Calculated properties

Compound & Space group & System & Method & sum of C atomic spin populations [electrons] & sum of Cl atomic spin populations [electrons] & sum of Si atomic spin populations [electrons] \\
\hline
4H-carborundum & P6$_3$mc & vacancy–chlorine defect pair (Va$_\text{Si}$–Cl$_\text{C}$), 4H polytype, charge state +1, S = 1, at the hexagonal Si and quasi-cubic C sites, approximately Cs symmetry & r²SCAN on HSE06 geometries & 1.90 & 0.02 & 0.08 \\